compound & space group & system & method & remark & result & experiment \\
\hline
rhombohedral Cs2BiReO6 & R3m & gap: HSE06, wavelength: 589, thickness: 500 & HSE06, changed by as much as spin-orbit coupling changes PBE's & - & calculated band gap in the presence of spin-orbit coupling 3.77 eV & - \\
rhombohedral bismuth sulphide (Bi2S3) & R-3m & temperature: 300, bands: hse06, carriers: electrons, doping: 19 & derived from HSE06 and from r2SCAN's bands fitted to HSE06's (with spin-orbit coupling) & - & calculated band gap in the presence of spin-orbit coupling 0.67 eV & Bi2S3 (phase not stated): band gap 1.3 eV (direct, approximate) \\
rhombohedral LiBi(CO3)2 & R-3 & gap: HSE06, wavelength: 589, thickness: 500 & HSE06 (with r2SCAN's spin-orbit coupling added) & - & calculated band gap in the presence of spin-orbit coupling 4.33 eV; calculated Eg^dir − Eg (with SOC) 0.09 eV & - \\
RbK3Nb3SbO12 & Cm & - & HSE06 & - & calculated band gap in the presence of spin-orbit coupling 3.55 eV & - \\
orthorhombic ZnBe4S5 & Imm2 & temperature: 300, bands: hse06, carriers: holes, doping: 19 & derived from HSE06 and from r2SCAN's bands fitted to HSE06's (with spin-orbit coupling) & - & calculated band gap in the presence of spin-orbit coupling 3.83 eV & - \\
Tm2O2Se & P-3m1 & temperature: 300, carriers: holes, doping: 19 & derived from HSE06 and from r2SCAN's bands with HSE06's correction to the gap (with spin-orbit coupling) & 4f levels left out & calculated band gap in the presence of spin-orbit coupling 2.91 eV & - \\
monoclinic SiHI & P2_1/m & temperature: 300, carriers: holes, doping: 19 & derived from HSE06 and from r2SCAN's bands with HSE06's correction to the gap (with spin-orbit coupling) & - & calculated band gap in the presence of spin-orbit coupling 2.14 eV & - \\
rhombohedral Rb2Sn2O3 & R-3m & - & derived from HSE06 and from r2SCAN's bands with HSE06's correction to the gap (with spin-orbit coupling) & - & calculated band gap in the presence of spin-orbit coupling 1.70 eV & - \\
K3CuAu2As2 & C2/m & gap: HSE06, wavelength: 589, thickness: 500 & HSE06 (with r2SCAN's spin-orbit coupling added) & - & calculated band gap in the presence of spin-orbit coupling 1.26 eV; calculated Eg^dir − Eg (with SOC) 0.03 eV & - \\
3R-zirconium(II) chloride & R3m & temperature: 600, carriers: holes, doping: 20 & r2SCAN's bands with HSE06's correction to the gap (with spin-orbit coupling) & - & calculated band gap in the presence of spin-orbit coupling 1.35 eV & - \\
trigonal Ca3TeBr4 & P-3m1 & temperature: 300, carriers: holes, doping: 19 & r2SCAN's bands with HSE06's correction to the gap (with spin-orbit coupling) & - & calculated band gap in the presence of spin-orbit coupling 3.16 eV & - \\
spinel-type beryllium phosphorus nitride & - & temperature: 300, bands: hse06, carriers: electrons, doping: 19 & derived from HSE06 and from r2SCAN's bands fitted to HSE06's (with spin-orbit coupling) & - & calculated band gap in the presence of spin-orbit coupling 5.14 eV & - \\
rhombohedral CsInO2 & R-3m & temperature: 300, carriers: electrons, doping: 20 & r2SCAN's bands with HSE06's correction to the gap (with spin-orbit coupling) & - & calculated band gap in the presence of spin-orbit coupling 3.60 eV & - \\
rhombohedral lead scandium antimonate (Pb2ScSbO6) & R3 & temperature: 300, carriers: holes, doping: 19 & r2SCAN's bands with HSE06's correction to the gap (with spin-orbit coupling) & - & calculated band gap in the presence of spin-orbit coupling 3.92 eV & - \\
SmInSe2 & R-3m & temperature: 300, carriers: holes, doping: 19 & derived from HSE06 and from r2SCAN's bands with HSE06's correction to the gap (with spin-orbit coupling) & 4f levels left out & calculated band gap in the presence of spin-orbit coupling 0.95 eV & - \\
CsRbBr6 & I422 & gap: HSE06, wavelength: 589, thickness: 500 & HSE06 (with r2SCAN's spin-orbit coupling added) & - & calculated band gap in the presence of spin-orbit coupling 3.06 eV; calculated Eg^dir − Eg (with SOC) 0.00 eV & - \\
trigonal Ca4AsCl5 & P-3m1 & gap: HSE06, wavelength: 589, thickness: 500 & HSE06 (with r2SCAN's spin-orbit coupling added) & - & calculated band gap in the presence of spin-orbit coupling 3.03 eV; calculated Eg^dir − Eg (with SOC) 0.00 eV & - \\
rhombohedral KHoS2 & R-3m & temperature: 300, carriers: holes, doping: 19 & r2SCAN's bands with HSE06's correction to the gap (with spin-orbit coupling) & 4f levels left out & calculated band gap in the presence of spin-orbit coupling 3.09 eV & - \\
tetragonal BaAgTeBr & P4/nmm & temperature: 300, bands: hse06, carriers: electrons, doping: 19 & derived from HSE06 and from r2SCAN's bands fitted to HSE06's (with spin-orbit coupling) & - & calculated band gap in the presence of spin-orbit coupling 1.44 eV & - \\
Ge2As2Se5 & P-3m1 & gap: HSE06, wavelength: 589, thickness: 500 & HSE06 (with r2SCAN's spin-orbit coupling added) & - & calculated band gap in the presence of spin-orbit coupling 0.64 eV; calculated Eg^dir − Eg (with SOC) 0.00 eV & - \\
rhombohedral CaMgSn2O6 & R3 & temperature: 300, carriers: electrons, doping: 19 & r2SCAN's bands with HSE06's correction to the gap (with spin-orbit coupling) & - & calculated band gap in the presence of spin-orbit coupling 4.46 eV & - \\
monoclinic RbKBr6 & P2/m & gap: HSE06, wavelength: 589, thickness: 500 & HSE06 (with r2SCAN's spin-orbit coupling added) & - & calculated band gap in the presence of spin-orbit coupling 3.18 eV; calculated Eg^dir − Eg (with SOC) 0.11 eV & - \\
triclinic Pb(SCN)Cl & P-1 & gap: HSE06, wavelength: 589, thickness: 500 & HSE06, changed by as much as spin-orbit coupling changes PBE's & - & calculated band gap in the presence of spin-orbit coupling 3.20 eV & - \\
rhombohedral Li2Zn2Se3 & R-3m & temperature: 300, bands: hse06, carriers: holes, doping: 19 & derived from HSE06+D3 and from r2SCAN's bands fitted to HSE06's (with spin-orbit coupling) & - & calculated band gap in the presence of spin-orbit coupling 2.37 eV & - \\
RbCuMgSe2 & I-4m2 & temperature: 300, carriers: holes, doping: 19 & r2SCAN's bands with HSE06's correction to the gap (with spin-orbit coupling) & - & calculated band gap in the presence of spin-orbit coupling 2.42 eV & - \\
tetragonal potassium dichloroargentate(I) (KAgCl2) & P4/mmm & temperature: 300, carriers: holes, doping: 19 & derived from HSE06 and from r2SCAN's bands with HSE06's correction to the gap (with spin-orbit coupling) & - & calculated band gap in the presence of spin-orbit coupling 1.53 eV & - \\
rhombohedral LuSI & R-3m & temperature: 300, carriers: holes, doping: 19 & derived from HSE06 and from r2SCAN's bands with HSE06's correction to the gap (with spin-orbit coupling) & - & calculated band gap in the presence of spin-orbit coupling 3.13 eV & - \\
monoclinic NaAsTe2 & P2_1 & gap: HSE06, wavelength: 1550, thickness: 500 & HSE06 (with r2SCAN's spin-orbit coupling added) & - & calculated band gap in the presence of spin-orbit coupling 1.28 eV; calculated Eg^dir − Eg (with SOC) 0.17 eV & - \\